FeMoP$_{2}$ (P6$_{3}$/mmc) by r2SCAN meta-GGA => volume-normalised absorption cross-section of a small spherical particle in water over 400–700 nm 11 μm²/μm³, volume-normalised absorption cross-section of a small spherical particle in water over 700–1350 nm 5.4 μm²/μm³
ZnPt$_{4}$Ca$_{2}$Sb$_{3}$ (P$\bar{4}$m2) by r2SCAN meta-GGA => volume-normalised absorption cross-section of a small spherical particle in water over 400–700 nm 23 μm²/μm³, volume-normalised absorption cross-section of a small spherical particle in water over 700–1350 nm 7.9 μm²/μm³